DFT results

Nb₂Sr₆O₁₁ (#1), (012)-oriented surface by r2SCAN+rVV10 → surface energy 1.19 J/m2